Simulation summary

Crystal & Case & Method & Remark & Result \\
\hline
slab model of the orthorhombic Pca21 Hf₀.₅Zr₀.₅O₂ (001) surface (free-standing, 6 cation layers) & P along c, Hf and Zr ordered on alternate planes, F⁻ adsorption on the positive side and F-for-O substitution on the negative side, 1 of each per 26 Å² & r2SCAN on r2SCAN+rVV10 geometries & not checked against measurements; rough, as the bare film leaves this phase & formation energy per surface charge pair from the bare film and HF, with H₂O as byproduct (negative values are favorable) -1.372 eV \\
free-standing (110) slab of nonpolar orthorhombic (Pbcn) ZrO₂ with 4 cation layers & indices for (a, b, c) = (5.0, 5.6, 5.2) Å, 2 H₂O(ads) per 39 Å² on each side & PBEsol on r2SCAN+rVV10 geometries & the same calculation in r2SCAN+rVV10 missed its lab check; the Pbcn crystal isn't quite a minimum; the bare film is only metastable; it may have no barrier to the lower form; only metastable & mean H₂O uptake energy per molecule, relative to the adsorbate-free film (negative if downhill) -1.669 eV \\